Ta3Ir (Pm-3n, cubic), tantalum-site hafnium (HfTa), 1 in 24 by PBEsol (remark: doubtful) -> substitution energy 0.00 eV
Hf2PtSe3Te3, selenium-site bromine (BrSe) (site 2 of 3) in a sheet, 1 in 9 by r²SCAN (remark: doubtful) -> substitution energy -0.40 eV
Ba2BiNbO6 (C2/m, monoclinic), bismuth-site tin (SnBi), 1 in 4 by r2SCAN+SOC -> substitution energy -0.50 eV
Nb3V8Al (P3m1), Ti substituting for V (site 2 of 4), 1 in 24 by PET-OMat-S (machine-learned potential) -> substitution energy 0.32 eV
MgLa2MnO6 (R-3), Ca substituting for Mg, 1 in 4 by r²SCAN (remark: doubtful) -> substitution energy 0.58 eV
rocksalt CdSe, cadmium-site tungsten (WCd), 1 in 16 by PBEsol (remark: doubtful: a missing or small moment may come from starting with too little spin, or none) -> substitution energy 2.29 eV
BaIrGe3 (I4mm, tetragonal), germanium-site gallium (GaGe) (4-fold site), 1 in 15 by r²SCAN -> substitution energy 0.12 eV
Zr3AlC2 MAX phase, zirconium-site bismuth (BiZr) (6-fold site), 1 in 18 by PBEsol -> substitution energy 7.19 eV
ordered PtS1.6Se0.4 (P-3m1, trigonal), selenium-site antimony (SbSe), 1 in 6 by PET-OMat-S+D3(BJ) (machine-learned potential) -> substitution energy 0.46 eV
Ga4Al4N7P (Pm, monoclinic), aluminum-site silicon (SiAl) (site 1 of 4), 1 in 8 by HSE06 (remark: doubtful: it includes the strain energy of another functional's geometry) -> substitution energy 2.19 eV
Mg2PdBi (P4/mmm, tetragonal), magnesium-site lithium (LiMg), 1 in 16 by HSE06 -> substitution energy -0.06 eV
Na2LiRhH6 (Fm-3m, cubic), lithium-site lead (PbLi), 1 in 4 by LDA (remark: doubtful: it includes the strain energy of another functional's geometry) -> substitution energy 3.57 eV
LaRu2Ga3 (P6/mmm, hexagonal), gallium-site germanium (GeGa), 1 in 18 by r2SCAN+SOC (remark: doubtful: it includes the strain energy of another functional's geometry) -> substitution energy 0.18 eV
Mg2La3Ag (P4/mmm, tetragonal), silver-site gold (AuAg), 1 in 4 by r2SCAN+SOC -> substitution energy -1.25 eV
CaHfCu4Al2 (P-6m2, hexagonal), hafnium-site titanium (TiHf), 1 in 4 by HSE06 -> substitution energy 0.32 eV
YB6 (Pm-3m), Na substituting for Y, 1 in 8 by SevenNet-0 (machine-learned potential) -> substitution energy 1.14 eV
D024 TiPt3 (P63/mmc, hexagonal), titanium-site hafnium (HfTi) (site 2 of 2), 1 in 8 by HSE06 -> substitution energy -0.90 eV
Ga5Al2Sb7 (I-4m2, tetragonal), antimony-site arsenic (AsSb) (site 4 of 4), 1 in 14 by HSE06 -> substitution energy -0.24 eV
WVS2Se2 (P1, triclinic), sulfur-site bismuth (Bi_S) (site 4 of 4), 1 in 8 by rVV10 -> substitution energy 2.40 eV
Sr2ScZrO6 (C2/m, monoclinic), oxygen-site fluorine (FO) (3-fold site), 1 in 18 by r²SCAN -> substitution energy -3.79 eV
Cs5AuAs2 (R-3m), Ni substituting for Au, 1 in 4 by r2SCAN+rVV10 (remark: doubtful: the run may have ended in a false, metastable or unconverged electronic or spin state) -> substitution energy 1.44 eV
Ba3Ru2NiO9 (P-3m1, trigonal), ruthenium-site iridium (IrRu), 1 in 4 by optB88-vdW (remark: not the ground state; doubtful: it includes the strain energy of another functional's geometry) -> substitution energy 1.00 eV
Pt4SSe6Te (P1, triclinic), sulfur-site nitrogen (NS), 1 in 4 by HSE06 (remark: doubtful: it includes the strain energy of another functional's geometry) -> substitution energy 4.10 eV
MgCu2SiTe4 (I-42m), Ge substituting for Si, 1 in 4 by PBEsol -> substitution energy 0.04 eV
Ta2NbVN4 (P-6m2, hexagonal), vanadium-site iron (Fe_V), 1 in 4 by WC (remark: doubtful: it includes the strain energy of another functional's geometry) -> substitution energy 2.94 eV
fluorite-type PtSn2 (Fm-3m, cubic), tin-site vanadium, 1 in 16 by MS2 (remark: doubtful: it includes the strain energy of another functional's geometry) -> substitution energy 0.47 eV
Sc4GaAl2N7 (Cm), Ti substituting for Sc (site 3 of 4), 1 in 12 by PBEsol -> substitution energy 0.40 eV
ordered Sn0.5Ge0.4375Si0.0625 (P1, triclinic), tin-site lead (PbSn) (site 3 of 8), 1 in 16 by SevenNet-l3i5 (machine-learned potential) -> substitution energy 0.48 eV
Sr2SeBr2, S substituting for Br in a sheet, 1 in 14 by PBEsol -> substitution energy 2.80 eV
Ni6Zn2N (P4/mmm, tetragonal), zinc-site indium (InZn), 1 in 8 by LDA (remark: doubtful: it includes the strain energy of another functional's geometry) -> substitution energy 0.30 eV
Bi3SbSeTe5 (R3m, rhombohedral), selenium-site arsenic (AsSe), 1 in 4 by rVV10 -> substitution energy 1.07 eV
MgLa2CoO6 (R-3), Rh substituting for Co, 1 in 4 by PBEsol -> substitution energy 0.75 eV